DFT results

Zr2CSn in R-3m; DFT-r2SCAN; mean density of states in a window of roughly ±0.2 eV centred on E_F 0.474 states/eV per atom; ⟨v_F⟩ 5.345 10⁵ m/s; free-carrier plasma energy averaged over all directions 4.997 eV; ω_p (basal plane) 5.670 eV; free-carrier plasma energy in the c direction 3.257 eV; direction-averaged ρλ 12.63 10⁻¹⁶ Ω m²
Zn2LaSrSi2 in P-3m1, trigonal; DFT-r2SCAN (remark: doubtful: the average over energy may be far from the value at the Fermi level itself, and can even change the other way); mean density of states in a window of roughly ±0.2 eV centred on E_F 0.368 states/eV per atom
ordered W0.5Mo0.5C in Pmm2, orthorhombic; WC; mean density of states in a window of roughly ±0.2 eV centred on E_F 0.190 states/eV per atom; ⟨v_F⟩ 5.006 10⁵ m/s
TaTiMg2N4 in P2/m, monoclinic; DFT-PBEsol; mean density of states in a window of roughly ±0.2 eV centred on E_F 0.240 states/eV per atom; isotropic shear modulus μ (Hill approximation) 162.6 GPa; modulus of elasticity (Hill average) 391.4 GPa; Poisson's ratio (Voigt–Reuss–Hill average) 0.203; aggregate compressional wave velocity V_P 7.945 km s⁻¹; speed of sound (shear waves, polycrystal) 4.848 km s⁻¹